At the r2SCAN level, WC-type tantalum(IV) carbide (no spin) shows a density of 13.93 g/cm³, a cohesive energy of 8.03 eV/atom and a states at Fermi level of 0.795 per eV per atom. Measurements on TaC (cubic, Fm-3m) find a density of 14.5 g/cm³ (293 K) and a cohesive energy of 8.51 eV per atom (atomization energy from thermochemical data at 298 K).

According to r2SCAN, Li$_2$Sr$_2$HfSe$_5$ (C2/m) has a shear modulus of 25 GPa and a Young's modulus of 63 GPa.

According to RPBE, the (11-20) surface of MnCoGa (P3m1) (slab: large) has an adsorption energy of H by RPBE of -0.50 eV, an adsorption energy of N by RPBE of -0.37 eV and an adsorption energy of H less that of N by RPBE of -0.129 eV.

At the r2SCAN level, neutral V$_\text{O}$ in Ba$_5$Si$_8$O$_{21}$ (C2/c) shows a change of the net moment by a vacancy of 0.00 μB.

At the r2SCAN level, CaSc$_2$S$_4$ (Pnma) shows a net magnetic moment of 0.0 μB per atom.

At the r2SCAN level, Mg$_2$IrGa$_3$ (P6$_3$/mmc) shows a formation energy of -0.4 eV per atom.

At the r2SCAN level, Re$_2$B$_3$ (P6$_3$/mmc) shows a density of 13.90 g/cm³, an energy above competing phases of 14 meV/atom, a cohesive energy of 7.14 eV/atom and a states at Fermi level of 0.31 per eV per atom.

According to HSE06 with spin-orbit coupling where it matters, over all directions, CaSnO3 (Pnma) has a mean electron effective mass of 0.40 electron masses.

According to r2SCAN, YPtSi (Pnma) has a density of 9.28 g/cm³, an energy above competing phases of 8 meV/atom, a cohesive energy of 6.11 eV/atom and a states at Fermi level of 0.41 per eV per atom.

At the r2SCAN+rVV10 level, Nb$_3$S$_2$ (I4/mmm) shows a shear modulus of 65 GPa and a Young's modulus of 154 GPa.

According to r2SCAN with independent particles and HSE06's gap, at long wavelengths, hafnium tungstate (C2/c) (gap: HSE06, wavelength: 589, thickness: 500) has a long-wave refractive index by independent particles of 2.07 and a long-wave birefringence by independent particles of 0.130.

At the r2SCAN level, Fe$_4$AlGe (C2/m) shows a bulk modulus of 152 GPa.

At the r2SCAN level, the (001) surface of Ta4Mo3Fe (Pmmm) (remark: on the TaFe side of (001), with the saddle 0.42 eV below the gas) shows a barrier to splitting gaseous H2O in r2SCAN of 0.00 eV.

At the r2SCAN level, CoGa$_7$Al$_{24}$N$_{32}$ (Cm) shows a formation energy of -1.3 eV per atom.

At the r2SCAN level, Ag$_2$InAlTe$_4$ (I$\bar{4}$) shows a formation energy of -0.4 eV per atom.

According to r2SCAN+U, the (211) surface of Ni2SiO4 (Fd-3m) has a surface energy of 2.0 J/m².